## orthorhombic Ca2Pd2Zn [Immm]
r2SCAN+rVV10 results
calculated energy gap: 0.00 eV

## Sn2Si3 [Imm2]
HSE06 results
remark: doubtful
calculated energy gap: 0.30 eV

## orthorhombic ordered Mg0.75Cd0.25O [Cmmm]
SCAN0 results
calculated energy gap: 5.11 eV

## CaSiAs2 [I-42d]
PBEsol0 results
calculated energy gap: 2.11 eV